{"formula": "tetragonal Mn2CuGe", "sg": "No. 123", "case": "neutral vacancy on the copper sublattice, supercell size: 32 atoms", "xc": "DFT-r2SCAN", "density of states within about 0.4 eV of the Fermi level [states/eV per atom]": 0.648, "spin polarisation near the Fermi level [%]": -33.72, "net spin moment of the cell [μB]": 52.46, "largest spin moment on one atom [μB]": 3.432}
{"formula": "orthorhombic Sc3CAs", "sg": "No. 63", "case": "substitutional lanthanum impurity at the scandium site (14-fold site), 8.33% La substitution", "xc": "DFT-PBEsol", "density of states within about 0.4 eV of the Fermi level [states/eV per atom]": 0.786}
{"formula": "Zr5Ti3N8", "sg": "P4/mmm", "case": "P substituting for N (site 2 of 5), 12.5% P", "xc": "DFT-PBEsol", "density of states within about 0.4 eV of the Fermi level [states/eV per atom]": 0.422}
{"formula": "Mg4Ag2Cu", "sg": "R-3m", "case": "Ca substituting for Mg (11-fold site), 1 in 16", "xc": "MS1", "density of states within about 0.4 eV of the Fermi level [states/eV per atom]": 0.335}
{"formula": "tetragonal Zr4FeCu3", "sg": "No. 123", "xc": "DFT-PBEsol", "density of states within about 0.4 eV of the Fermi level [states/eV per atom]": 1.008, "spin polarisation near the Fermi level [%]": 4.79, "largest spin moment on one atom [μB]": 0.794}
{"formula": "tetragonal BaMg2AgGa", "sg": "No. 107", "case": "neutral gallium on the silver site, supercell size: 25 atoms", "xc": "WC", "density of states within about 0.4 eV of the Fermi level [states/eV per atom]": 0.625}
{"formula": "rhombohedral Ti4Co7Ge3Si3", "sg": "No. 160", "case": "substitutional gold impurity at the cobalt site (12-fold site), 1/14 substitution", "xc": "DFT-PBEsol", "density of states within about 0.4 eV of the Fermi level [states/eV per atom]": 0.826}
{"formula": "WRh5", "sg": "P-62m", "xc": "MS-PBEl", "density of states within about 0.4 eV of the Fermi level [states/eV per atom]": 1.000}
{"formula": "mitrofanovite Pt3Te4", "sg": "R-3m", "case": "Pd substituting for Pt (next to 6 Te), 16.7% Pd", "xc": "HSE06+D3(BJ)", "density of states within about 0.4 eV of the Fermi level [states/eV per atom]": 0.264}
{"formula": "orthorhombic Pt3Sn2", "sg": "No. 63", "case": "neutral vacancy on the tin sublattice (8-fold site), supercell size: 30 atoms", "xc": "r2SCAN+D3(BJ)-ATM", "density of states within about 0.4 eV of the Fermi level [states/eV per atom]": 0.378}
{"formula": "cubic Pt3In8Ga", "sg": "No. 221", "xc": "rSCAN", "density of states within about 0.4 eV of the Fermi level [states/eV per atom]": 0.322}
{"formula": "tetragonal Ti4N5", "sg": "No. 87", "xc": "DFT-r2SCAN", "density of states within about 0.4 eV of the Fermi level [states/eV per atom]": 0.248}
{"formula": "TiSe2", "sg": "C2/m", "case": "In substituting for Ti, 1 in 12", "xc": "GFN1-xTB (tight binding)", "density of states within about 0.4 eV of the Fermi level [states/eV per atom]": 1.170}
{"formula": "tetragonal ordered Ag3In0.5Al0.5", "sg": "No. 123", "case": "substitutional platinum impurity at the silver site (next to 8 Ag, 2 Al and 2 In), 1/24 substitution", "xc": "DFT-PBEsol", "density of states within about 0.4 eV of the Fermi level [states/eV per atom]": 0.317}
{"formula": "hexagonal Ta2Nb4CN5", "sg": "No. 187", "case": "substitutional antimony impurity at the nitrogen site (site 1 of 3), 1/20 substitution", "xc": "DFT-PBEsol", "density of states within about 0.4 eV of the Fermi level [states/eV per atom]": 0.303}
{"formula": "rhombohedral Sr2Al3Sn", "sg": "No. 166", "case": "substitutional thallium impurity at the aluminum site, 1/12 substitution", "xc": "DFT-PBEsol", "density of states within about 0.4 eV of the Fermi level [states/eV per atom]": 0.423}